{"compound": "Ta(CH3C(CH2)(CH3)N) on the Al-terminated Al3Ta(110) surface", "method": "r2SCAN+rVV10//rev-vdW-DF2", "remark": "the same calculation in rev-vdW-DF2 missed its lab check", "E_f (vs. Ta(s), CH4(g), NH3(g), H2(g)) [eV]": 4.11}
{"compound": "OH-terminated amorphous TiO2 (4.1 OH nm⁻²)", "system": "inhibitor layer of aniline (bound by aniline + OH* → C6H6N* + H2O), simulation cell cross-section 1.46 nm²", "method": "HSE06-D3(BJ)//r2SCAN+rVV10", "remark": "r2SCAN+rVV10 missed its lab check on layers' densities and losses; one patch of a glass that a learned potential made", "coverage-dependent reaction energy per added molecule (0 to 0.7 molecules per nm²) [eV]": -0.20, "coverage-dependent reaction energy per added molecule (0.7 to 1.4 molecules per nm²) [eV]": 0.14, "coverage-dependent reaction energy per added molecule (1.4 to 2 molecules per nm²) [eV]": 0.18}
{"compound": "TiAlN2", "space_group": "I41/amd", "system": "interstitial Sn, an ordered alloy", "method": "r2SCAN", "remark": "not checked against measurements; a lower, disordered structure isn't counted; it pushes an atom of Al off its site", "dissolution energy of Sn, referenced to bulk Sn [eV]": 14.62}
{"compound": "β-Si3N4", "space_group": "P63/m", "system": "Zn on Si's site, charge 0, spin 1, about Cs symmetry, nucleus: Si with 4 N at 1.72 to 1.75 Å, 1.75 Å from the atom with the most spin, mean of 2 alike", "method": "DD-PBE0 on HSE06 geometries", "remark": "the isotropic part lacks core polarization", "isotropic hyperfine interaction with the ²⁹Si nucleus [MHz]": 14.5, "anisotropic HF interaction constant b for ²⁹Si (defined by A∥ = a + 2b) [MHz]": 0.11}
{"compound": "the gas-phase dissociative ionization e⁻ + TaH2Cl → TaHCl⁺ + H + 2 e⁻", "method": "B2GP-PLYP-D3(BJ)//ωB97X-D3(BJ)", "remark": "not checked against measurements", "reaction threshold energy from thermochemistry at 0 K [eV]": 10.59}
{"compound": "pair of neutral Zr and Tl atoms in vacuum", "system": "lowest-energy spin-unrestricted solution found", "method": "scalar-relativistic r2SCAN", "⟨S²⟩ at 0.8 Å": 3.76, "⟨S²⟩ at 0.9 Å": 3.76, "⟨S²⟩ at 1 Å": 3.76, "⟨S²⟩ at 1.1 Å": 3.76, "⟨S²⟩ at 1.2 Å": 3.76, "⟨S²⟩ at 1.3 Å": 8.76}
{"compound": "Si-Si oxidation in the SiH2(OH)-SiH2F silicon cluster model by H2O2(aq)", "system": "3 additional explicit water molecules, 1 M etchant, stepwise oxidation", "method": "r2SCAN-D4/SMD//B3LYP-D4", "remark": "this method missed its lab check", "Gibbs energy of activation at 25 °C taken as the largest increase from the reactants or any preceding minimum [kJ mol⁻¹]": 23.8, "log₁₀(k_TST/s⁻¹) per bond (25 °C, [etchant] = 1 M)": 8.6}
{"compound": "bare Mo(110)", "system": "F atom (in F4Mo; bonded to Mo, and to Mo of the surface; one of 3 alike) of reacted MoF6 (split into F4Mo (on Mo) and 2 × F (on Mo)), coverage 0.89 per nm²", "method": "RPBE ΔSCF on r2SCAN+rVV10 geometries", "remark": "its lab check passed, but had no case like this; other products may be lower", "binding energy of the F 1s photoemission line (zero at the Fermi level, calibrated using one measured line) [eV]": 684.42}
{"compound": "gaseous Mo(NtBu)Cl⁺", "system": "triplet, cation of: (tert-butylimido)chloromolybdenum", "method": "PBE0-D3(BJ)//ωB97X-D3(BJ)", "remark": "the singlet is spin-contaminated, so the true gap is probably about twice this", "ΔE_elec(singlet − triplet) [eV]": 0.37}
{"compound": "low-density a-InGaZnO4 (ρ = 5.53 g/cm³)", "system": "Ga atom (with a share of the trapped electrons; neighbours O at 1.86, 1.88 and 2.03 Å; nearest metal Zn at 2.42 Å; 1.43 Å from the defect) at an O vacancy (charge 0; the missing O was bonded to 1 Ga and 2 Zn; nearest metals Ga at 1.4 Å, Zn at 1.8 Å, Ga at 2.9 Å, Zn at 3.1 Å and Ga at 3.8 Å)", "method": "r2SCAN", "remark": "not checked against measurements; a learned potential made the glass; with the core hole its sign may differ", "initial-state ΔBE(Ga 1s) vs. the Ga mean in the defect-free film [eV]": -0.29, "change in the atom's initial-state Ga 1s binding energy on introducing the defect [eV]": -0.15}
{"compound": "a-InGaZnO (In:Ga:Zn = 1:3:6)", "system": "O atom (neighbours Ga at 1.84 Å (which has 4 O), Ga at 1.87 Å (4 O), In at 2.09 Å (5 O)), melt-quench model no. 2, without defects, 1 eV smearing, energy calibration from the experimental ZnO peak position", "method": "LAK with a full core hole on r2SCAN geometries", "remark": "not checked against measurements; a learned potential made the glass", "peak absorption cross section at the oxygen K edge (1st peak out of 3) [Mb]": 0.96, "O K-edge XAS peak cross-section (peak 2 of 3) [Mb]": 1.19, "oxygen K-edge X-ray absorption cross section at peak 3 of 3 [Mb]": 0.36}
{"compound": "bare ruthenium(0001)", "system": "bis(ethylcyclopentadienyl)ruthenium adsorbed on a full inhibitor layer of thiophene (bound by thiophene → C4H4S*; 2.5 per nm²), simulation cell cross-section 1.57 nm²", "method": "transition-state theory on r2SCAN+rVV10", "remark": "not checked against measurements; with estimated vibrations", "Arrhenius parameter E_a of molecular desorption at 250 °C [eV]": 0.92, "log10 of the attempt frequency for molecular desorption in s⁻¹ at 250 °C": 18.2, "log10 of the rate coefficient for molecular desorption in s⁻¹ at 150 °C": 7.3, "log10 of the rate coefficient for molecular desorption in s⁻¹ at 250 °C": 9.4, "log10 of the rate coefficient for molecular desorption in s⁻¹ at 350 °C": 10.8}
{"compound": "interstitial O near the interface of amorphous HfO2 on amorphous InGaZnO4", "system": "1.8 Å into the amorphous HfO2 from interface 1, bonded to 3 Hf at charge +2, bonded to 1 Ga + 2 Hf + 1 In at charge -2", "method": "TASK", "remark": "one site in one model; shallow levels aren't counted; a charge that is stable in HSE06 wasn't tried in r2SCAN; the defect moves or rebonds away from this site; its depth differs with its charge", "lowest-formation-energy charge state with the Fermi level at the valence band edge of amorphous InGaZnO4 [e]": 2, "equilibrium charge state at E_F = E_C in a-InGaZnO4 [e]": -2}
{"compound": "single interstitial Mg atom in a-SiO2", "system": "net charge +2, mean of the cells", "method": "r2SCAN", "remark": "a learned potential made the glass", "Bader charge on the magnesium (Mg) atom before migration [e]": 1.78, "net spin moment at the start of migration [μB]": 0, "d_NN(Mg) in the initial state of migration [Å]": 1.99, "strain energy of the glass in the initial state of migration [eV]": 1.97}
{"compound": "ScRuSi", "space_group": "P-62m", "system": "r2SCAN structure", "method": "r2SCAN", "G/A (ballistic) across (0001) [×10¹⁵ S/m²]": 0.391, "G/A (ballistic) across (10-10) [×10¹⁵ S/m²]": 0.0843, "G/A (ballistic) across (11-20) [×10¹⁵ S/m²]": 0.0834, "G/A (ballistic) across (10-11) [×10¹⁵ S/m²]": 0.341}
{"compound": "tetragonal P42/nmc Hf0.5Zr0.5O2 with Gd substituting 12.5% of the cation sites and charge-compensating vacancies on 3.12% of the O sites", "system": "epitaxial constraint: polar phase (111), biaxial strain -2%, orientation of lowest energy for this phase, 1 SQS, Hf14Zr14Gd4O62", "method": "r2SCAN+rVV10", "remark": "not checked against measurements; the tetragonal cell is distorted, and is tetragonal only on average; nearer to cubic than to tetragonal", "shortest pseudocubic lattice parameter [Å]": 5.099, "intermediate pseudocubic lattice parameter [Å]": 5.122, "longest pseudocubic lattice constant [Å]": 5.135}
{"compound": "orthorhombic Pca2₁ HfO2", "system": "(111) thin film under -3% biaxial strain", "method": "r2SCAN", "remark": "not checked against measurements", "a lattice parameter [Å]": 5.175, "b-axis length [Å]": 4.978, "c [Å]": 5.013}
{"compound": "diamond cubic Si", "system": "pair made of a hydrogen interstitial and a substitutional selenium dopant, charge +1, atom: Se with 4 Si at 2.44 to 3.15 Å, part of the defect", "method": "HSE06 ΔSCF on r2SCAN geometries", "remark": "such values missed their lab check, which had only other elements; one k-point can split like atoms by about 0.3 eV; less sure, as charge may have moved towards the hole", "Se 3d core-level shift with respect to Se_Si in the 0 charge state [eV]": 0.58}
{"compound": "amorphous SiO2 with 4.1 OH per nm²", "system": "reaction imidazole → N2C3H3* + H* (by N-H scission, opening one of the surface's Si-O bonds), 1.45 nm² cell", "method": "optB88-vdW//r2SCAN+rVV10", "remark": "r2SCAN+rVV10 missed its lab check on barriers; one patch of a glass that a learned potential made; the slab has a lower form", "activation energy E_a referenced to the adsorbed state [eV]": 2.28, "ΔE_TS (vs. separated reactants) [eV]": 0.84}
{"compound": "single interstitial K atom in a-TiO2", "system": "charge +1 e, most stable site in each amorphous cell, cell-averaged", "method": "r2SCAN", "remark": "a learned potential made the glass", "K Bader charge [e]": 0.86, "total magnetic moment [μB]": 0}
{"compound": "cubic CsHgCl3", "space_group": "Pm-3m", "system": "r2SCAN structure", "method": "r2SCAN + Boltzmann transport with a constant relaxation time", "remark": "this method missed its lab check on Hall coefficients for a constant mean free path; without dispersion, so weakly bound layers or chains may lie too far apart; its Fermi surface is small, so slight doping could change this greatly; it has a gap, or nearly one, in some functional, so may be no metal; may not be converged", "ordinary Hall coefficient for ω_cτ ≪ 1 at 295 K (R_H < 0 for electrons) [×10⁻¹⁰ m³/C]": -1430}
{"compound": "β-ZrF4 (-111) surface", "system": "ligand transfer F* + HCl → Cl* + HF, which hands Cl to a top Zr atom (originally bonded to 6 F), 1.80 nm^2 surface supercell", "method": "ωB97M-V//r2SCAN+rVV10", "remark": "not checked against measurements", "adsorption energy of the unreacted molecule (negative = exothermic) [eV]": -0.39, "reaction energy ΔE = E(separated products) − E(separated reactants) [eV]": 0.29, "ΔE from separated reactants to adsorbed products, prior to desorption [eV]": 0.14, "product desorption energy [eV]": 0.16}
{"compound": "H_i defect in amorphous In-Ga-Zn oxide, cation ratio In:Ga:Zn = 10:1:1", "system": "mean over sites, Fermi level at the conduction band minimum, against ½H2", "method": "r2SCAN", "remark": "a learned potential made the glass; not checked against measurements", "energy required to form the defect in charge state +1 [eV]": -1.35, "DFE in charge state -1 (hydride only in charge state -1) [eV]": 1.53}
{"compound": "H/InN(0001), with the reaction site excluded from the H coverage", "system": "reaction GaH(g) + NH2* → NH(GaH2)* (insertion in a surface bond) at a surface In atom, 0.75 ML H coverage, H on an adjacent In, 1.30 nm² surface cell", "method": "rev-vdW-DF2//r2SCAN+rVV10", "remark": "not checked against measurements; the surface rearranged as it relaxed", "precursor-state adsorption energy before reaction (negative = bound) [eV]": -2.55, "reaction energy with the separated reactants as the zero of energy, to the product [eV]": -1.37}
{"compound": "silver on the Al sublattice at the Σ3 (112)[1-10] symmetric tilt grain boundary in RuAl with the CsCl structure", "system": "solute coverage 1.15 atoms/nm²", "method": "PBEsol", "remark": "not checked against measurements; a lower, rearranged form isn't counted", "energy of segregation from the same kind of site in bulk RuAl to the most stable site (negative if bound) [eV]": -0.58}
{"compound": "intermediate complex in the ligand exchange HfI4 + AlCl3 → HfClI3 + AlCl2I in the gas phase", "system": "singlet, with both the reactant and the product bonds", "method": "r2SCAN-D4//ωB97X-D3(BJ)", "remark": "not checked against measurements", "ΔH_298 with respect to the isolated reactants [kJ mol⁻¹]": -76.3}
{"compound": "a-GaZnO (Ga:Zn = 5:1)", "system": "102 O atoms, melt-quench model no. 2, without defects", "method": "LAK on r2SCAN geometries", "remark": "such values missed their lab check; a learned potential made the glass", "mean abs(C_Q) of O-17 over all sites [MHz]": 4.58, "⟨abs(C_Q)⟩ of ¹⁷O over the 3 sites with 2 metal–O bonds each [MHz]": 4.78, "⟨abs(C_Q)⟩ of ¹⁷O over the 89 sites with 3 metal–O bonds each [MHz]": 4.78, "⟨abs(C_Q)⟩ of ¹⁷O over the 10 sites with 4 metal–O bonds each [MHz]": 2.81}
{"compound": "gaseous MoHF4⁻", "system": "triplet, anion of: tetrafluorohydridomolybdenum", "method": "ωB97X-D3(BJ)", "Mo Hirshfeld charge [e]": 0.61, "H Hirshfeld charge [e]": -0.14, "Hirshfeld partial charge on each fluorine atom [e]": -0.37, "Hirshfeld spin density on Mo": 1.70, "Hirshfeld spin density on H": 0.02, "per-atom F Hirshfeld spin population": 0.07}
{"compound": "pseudomorphic Re on bare c-TaN(100)", "method": "r2SCAN+rVV10", "coherency strain relative to bcc (100) with the same volume per atom (tensile positive) [%]": 0.7}
{"compound": "aqueous cleavage of the Hf-O bond of Hf(OH)3-OAl(OH)2(H2O) (a cluster model of doped or mixed HfO2) by H2O2 (keeping its O-O bond)", "system": "3 additional explicit waters, etchant concentration 1 mol/L, via initial coordination of the entering group to the metal", "method": "ωB97M-V/SMD//B3LYP-D4", "remark": "this method missed its lab check; the change with temperature is unreliable; the metal has fewer neighbors than in many solids, so may react far more easily than its film; the metal may hold too few waters; ωB97M-V's barriers on metals are below measured ones; forms with a further bridge, which can be much lower, were left out", "Gibbs energy of activation at 80 °C taken as the largest increase from the reactants or any preceding minimum [kJ mol⁻¹]": 50.8, "log₁₀(k_TST/s⁻¹) per bond (80 °C, [etchant] = 1 M)": 5.4}
{"compound": "gas-phase dissociation AlMe(OH)⁺ → AlMe + OH⁺", "method": "ωB97M-V//ωB97X-D3(BJ)", "remark": "not checked against measurements", "dissociation energy D_0 [eV]": 10.35}
{"compound": "H segregated to the coincidence interface between Ir(111) and TiN(001)", "system": "interfacial solute density of one atom per 1.02 nm², 16:11 surface cells in coincidence at 4.3°, TiN side strained by 3.6% and 0.3%", "method": "r2SCAN", "remark": "not checked against measurements; an idealized interface, with no sites tried inside the TiN", "free-surface segregation energy from an interstitial site in bulk Ir (negative if bound), solute on the Ir fracture surface [eV]": -1.53}